Calculated properties

PET-OMAD-S (machine-learned potential) predicts that AgC$_{2}$K [P4$_{2}$/mmc, No. 131] has an E$_{f}$ of 0.48 eV/atom.
MACE-MPA-0 (machine-learned potential) gives Fe6PtPd [Fm-3m] (+1% uniaxial strain along [001]) a mean atomic volume of 13.0 Å³/atom.
GGA-PBEsol predicts that Cd$_{3}$Ni [Pm$\bar{3}$m, No. 221] has an elastic stiffness coefficient c$_{44}$ of 46.74 GPa, a Hill-averaged Poisson ratio of 0.359, an isotropic aggregate V$_{P}$ of 3.823 km/s, a shear sound speed (polycrystalline) of 1.792 km/s and a θ$_{D}$^el of 232.9 K.
HSE predicts that Hg$_{2}$Mg$_{3}$STe$_{4}$ [R3m, No. 160] (+3% uniaxial strain along [1-100]) has a calculated band gap of 1.03 eV.